Computed values

SnCa2Se4 (space group Cmmm) | r2SCAN meta-GGA | lattice constant a: 8.485 angstrom | cell parameter along the b axis: 11.81 angstrom | length of lattice vector c: 4.024 angstrom
(100) InZrSc2 surface (space group I4/mmm), 10.9 Å thin film | r2SCAN meta-GGA | γ_surf: 1.44 J m⁻²
Mn4Fe2Pt2PdNi (space group I4mm) | r2SCAN meta-GGA | volume: 13.9 Å^3/atom
Al2SeSTe (space group Cc) | SevenNet-0 (machine-learned potential) | polycrystalline shear modulus in the Voigt-Reuss-Hill approximation: 13.51 GPa | Young's modulus (Voigt–Reuss–Hill average): 33.04 GPa | highest Γ-point phonon frequency of the simulation cell: 421.9 1/cm | Poisson's ratio (Hill): 0.223 | polycrystalline longitudinal sound velocity: 3.320 km s⁻¹ | polycrystalline transverse sound velocity: 1.982 km s⁻¹
NbRbI6 (space group R-3) | DFT-LDA (remark: doubtful) | electron effective mass: 0.62 m₀
Y3MgN (space group R-3c) | r2SCAN meta-GGA | average DOS within approximately ±0.2 eV of the Fermi level: 0.771 states/eV per atom
CaRbH6N3 (space group C2/c), neutral V_N (4-fold site), calculated in a cell of 44 atoms | r2SCAN meta-GGA (remark: doubtful: the moment doesn't fit the electron count, so bands are partly filled on this k-mesh) | total spin moment per cell: 0.614 μB | maximum site-projected spin moment: 0.008 μB
(100) AgYS2 surface (space group C2), 6.6 Å thin film | DFT-LDA | theoretical bandgap energy: 2.19 eV
AgPd2RhSc4 (space group R-3m) | SevenNet-0 (machine-learned potential) | volume: 18.4 Å^3/atom
(110) Cu5YLa4 surface (space group P4/mmm), 5.0 Å thin film | HSEsol | theoretical bandgap energy: 0.00 eV
(100) Al3Cu4Ir3 surface (space group P2/m), 22.5 Å thin film | HSE06 hybrid DFT (remark: doubtful: the cells may differ in a second way, such as a distortion that only some of them made, so their differences needn't come from the stated change) | work function φ: 4.53 eV
CmAs, thin (001)-oriented layer, thickness ≈ 12 Å, Y substituted for the outermost Cm | r2SCAN meta-GGA | work function φ: 4.02 eV